Simulation summary

Calculations on C4HfNb2Ti in P2/m, no. 10 with r2SCAN, for its lowest face yield an E_surf of 1.61 J/m^2 and a work function Φ of 3.55 eV.
Calculations on Ba5F2Nb14O23Sc2 in I4/mmm, no. 139 with r2SCAN, for its lowest face yield an E_surf of 0.32 J/m^2 and a work function Φ of 0.90 eV.
With PBEsol, for its lowest face, we obtain for C6Ga3Hf10InSb in P3m1, no. 156 an E_surf of 0.34 J/m^2 and a work function Φ of 4.47 eV.
With r2SCAN+rVV10, for its lowest face, we obtain for Nd4Se5Te in I-4, no. 82 (remark: 4f levels left out) an E_surf of 0.70 J/m^2 and a surface IP of 4.82 eV.
Calculations on W6Re2PtC7 in P-6m2 with r2SCAN, for its lowest face yield an E_surf of 2.59 J/m^2 and a work function Φ of 5.11 eV.
Experiment gives Rh (phase not stated) a work function of 4.8 eV (value at 0 K, vacuum thermionic emission). Calculations on Rh in Cm, no. 8 with r2SCAN, for its lowest face yield an E_surf of 1.12 J/m^2 and a work function Φ of 4.80 eV.
Calculations on B8BiHf5Tl in P3m1, no. 156 with PBEsol, for its lowest face yield an E_surf of 0.14 J/m^2 and a work function Φ of 3.98 eV.
Calculations on Hf4AgB6Bi in P3m1 with PBEsol, for its lowest face yield an E_surf of 0.35 J/m^2 and a work function Φ of 3.72 eV.
Calculations on B32FLi8Ti12 in R-3m, no. 166 with r2SCAN, for its lowest face yield an E_surf of 0.27 J/m^2 and a work function Φ of 3.17 eV.
Calculations on RbY7Te20 in C2221 with r2SCAN+rVV10, for its lowest face yield an E_surf of 0.18 J/m^2 and a surface IP of 3.92 eV.
Calculations on Gd2O7Zr2 in Fd-3m, no. 227 with r2SCAN, for its lowest face yield an E_surf of 1.01 J/m^2.
With r2SCAN, for its lowest face, we obtain for La10Os7Ir3Si10 in P-4m2 an E_surf of 0.43 J/m^2 and a work function Φ of 2.24 eV.
With r2SCAN+rVV10, for its lowest face, we obtain for Zn2SiO4 in I-42d an E_surf of 1.29 J/m^2 and a surface IP of 7.74 eV.
With r2SCAN, for its lowest face, we obtain for Ge4Hf10SbSi8Te in Pmm2, no. 25 an E_surf of 0.29 J/m^2 and a work function Φ of 4.95 eV.
Calculations on B8Hf5Tl2 in P-3m1, no. 164 with r2SCAN, for its lowest face yield an E_surf of 0.14 J/m^2 and a work function Φ of 4.16 eV.
With r2SCAN, for its lowest face, we obtain for C4Hf3Sc in Pm-3m, no. 221 an E_surf of 1.82 J/m^2 and a work function Φ of 4.46 eV.
With r2SCAN+rVV10, for its lowest face, we obtain for In4N9W6 in P-6m2, no. 187 an E_surf of 0.61 J/m^2 and a work function Φ of 3.25 eV.
Calculations on Nb3SbSe2Te3 in Cm, no. 8 with rev-vdW-DF2, for its lowest face yield an E_surf of 0.27 J/m^2 and a work function Φ of 5.27 eV.
Calculations on Ba2NiO6Pt in P21/m, no. 11 with r2SCAN+U, for its lowest face yield an E_surf of 0.60 J/m^2 and a surface IP of 3.82 eV.
Calculations on In2S3 in Pbcn, no. 60 with r2SCAN+rVV10, for its lowest face yield an E_surf of 0.57 J/m^2 and a surface IP of 6.38 eV.
Calculations on Ca2F6Pb in P-6, no. 174 with r2SCAN+rVV10, for its lowest face yield an E_surf of 0.67 J/m^2.
With r2SCAN+rVV10, for its lowest face, we obtain for Rb2Mg17Te18 in P-4m2 an E_surf of 0.19 J/m^2 and a surface IP of 2.10 eV.